Computed values

Q: What does DFT (r2SCAN) give for B4PAsSb2 (#25) (at a pressure of 12 GPa) (remark: without LO-TO splitting)?
A: The highest Γ-point phonon frequency is 768 1/cm.

Q: What does DFT (r2SCAN) give for Rb3TlCl4 (#139) (biaxially strained by -3% in the (100) plane) (remark: without LO-TO splitting)?
A: The highest Γ-point phonon frequency is 160 1/cm.

Q: What does PET-OMat-S (machine-learned potential) give for TiAuIn2 (#123) (remark: without LO-TO splitting)?
A: The highest Γ-point phonon frequency is 211 1/cm.

Task: estimate the SevenNet-l3i5 (machine-learned potential) result for Mo2PdSi3 (Amm2) (on the lattice of Mo2GeSi3) (remark: without LO-TO splitting).
Answer: highest Γ-point phonon frequency 383 1/cm